First-principles data

PbS2 (Pnnm)
functional: DFT-HSE06
formation enthalpy: -0.29 eV atom⁻¹

HfPt2S2Se4 (C2/m), sheet, 1 layer
functional: SevenNet-l3i5+D3(BJ) (machine-learned potential)
formation enthalpy: -0.64 eV atom⁻¹

orthorhombic Sc2SbSe (Pnma, #62)
functional: SevenNet-0 (machine-learned potential)
formation enthalpy: -1.38 eV atom⁻¹

hexagonal ScAuAl (P-62c, #190)
functional: DFT-r2SCAN
formation enthalpy: -0.84 eV atom⁻¹

AuAsTe (C2/m)
functional: PET-OMat-S (machine-learned potential)
remark: doubtful: it relaxed to a cell whose proportions differ from the given one's by over 8%
formation enthalpy: -0.03 eV atom⁻¹

tetragonal Ba2Zn3In4Sn (P-4m2, #115)
functional: rMS-RPBEl
remark: doubtful: it includes the strain energy of another functional's geometry
formation enthalpy: -0.36 eV atom⁻¹

cubic Co8N (Fm-3m, #225)
functional: DFT-r2SCAN
remark: doubtful: it includes the strain energy of another functional's geometry
formation enthalpy: 0.06 eV atom⁻¹

Sc2PdAu (P4/mmm)
functional: DFT-HSE06
remark: doubtful: it includes the strain energy of another functional's geometry
formation enthalpy: -0.95 eV atom⁻¹

tetragonal LaTeSe2O (P4/nmm, #129)
functional: BEEF-vdW
remark: doubtful: it includes the strain energy of another functional's geometry
formation enthalpy: -1.61 eV atom⁻¹

trigonal TiNb7Al4C4 (P3m1, #156)
functional: PET-OMat-S (machine-learned potential)
formation enthalpy: -0.56 eV atom⁻¹

Ca2HfThBr12 (Pmm2)
functional: r2SCAN+rVV10
remark: doubtful: it includes the strain energy of another functional's geometry
formation enthalpy: -2.09 eV atom⁻¹

TiRuRhZn (F-43m)
functional: DFT-HSE06
remark: doubtful: it includes the strain energy of another functional's geometry
formation enthalpy: -0.74 eV atom⁻¹